Computed values

When the β-Ga2O3(100)/InBi interface is calculated with r2SCAN with HSE06 band edges (remark: this method failed its lab check), the Ec − EF at the interface is 0.37 eV.